DFT results

Calculations on Ba2SrHfTi2O9 (P3m1, trigonal) with SevenNet-l3i5 (machine-learned potential) yield a maximum zone-centre vibrational frequency of the computational cell of 773.7 1/cm.
With MACE-MPA-0 (machine-learned potential), we obtain for Cd3InGaGeO8 (Cm, monoclinic) a maximum zone-centre vibrational frequency of the computational cell of 686.6 1/cm.
Calculations on Na3SbSeS3 (R3m, rhombohedral) with r2SCAN yield a maximum zone-centre vibrational frequency of the computational cell of 380.2 1/cm and an energy of mixing ΔE_mix (reference states: Na3SbS4 and Na3SbSe4, both in space group I-43m) of -1.182 meV/atom.
Calculations on Ca6N2BiSb (Fm-3m, cubic) with r2SCAN yield a maximum zone-centre vibrational frequency of the computational cell of 425.2 1/cm and an energy of mixing ΔE_mix (reference states: Ca3NBi and Ca3NSb, both in space group Pm-3m) of 0.606 meV/atom.
Calculations on TiSnSi2O8 (P3m1, trigonal) with rigid-ion Morse (force field) yield a maximum zone-centre vibrational frequency of the computational cell of 1072 1/cm.
With PET-OMAD-S (machine-learned potential), we obtain for ordered InSb0.25As0.75 (P-43m, cubic) a maximum zone-centre vibrational frequency of the computational cell of 203.7 1/cm and an energy of mixing ΔE_mix (reference states: InSb and InAs, both in space group F-43m) of 14.29 meV/atom.
With PBEsol, we obtain for HfTiO4 (I41/a) a maximum zone-centre vibrational frequency of the computational cell of 771.5 1/cm.
With PBEsol, we obtain for a sheet of Ga6Se3Te2S a maximum zone-centre vibrational frequency of the computational cell of 331.0 1/cm.